A Ga_Ge center in perovskite ZnGeO₃ (#62) (1 in 8) was studied in LDA (remark: doubtful: it includes the strain energy of another functional's geometry), where its substitutional energy equals 1.41 eV.

Cu₂Ti (#227) was studied in v2-sregTM, where its N(E) within ~0.4 eV of E_F equals 1.055 states/eV per atom, its electron spin polarization in an energy window around E_F equals 31.59 % and its largest local magnetic moment (spin contribution) equals 1.095 Bohr magnetons.

A Bi_Y center (site 1 of 2) in Y₆SiS₅ (#12) (1 in 18) was studied in r2SCAN, where its unit-cell parameter a equals 6.919 Å, its lattice parameter b equals 12.01 Å, its lattice constant c equals 6.886 Å, its ⟨d_NN⟩ (dopant site, 6-fold coordination) equals 3.124 Å and its relative change in volume per atom equals 2.759 %.

Within r2SCAN, the (100) facet of Pd₂Pt₅Fe₅ (#12) (18.1 Å film) is found to have a work function of 4.69 eV.

Within PBEsol, the (100) facet of Pt₃Ti (#139) (9.7 Å film) is found to have a N(E) within ~0.2 eV of E_F of 0.819 states/eV per atom.

Within optB88-vdW, Sr substituting for K (site 2 of 2) in K2NaNbO4 (I-4) (1 in 10) (remark: doubtful: it includes the strain energy of another functional's geometry) is found to have a substitutional energy of 0.12 eV.

Within HISS, the (010) facet of Pb₃SeTe₂ (#15) (13.4 Å film) (remark: doubtful: it includes the strain energy of another functional's geometry) is found to have a surface energy σ of 0.27 J/m2.

AgAu₈ (#139) was studied in r2SCAN, where its N(E) within ~0.2 eV of E_F equals 0.275 states/eV per atom.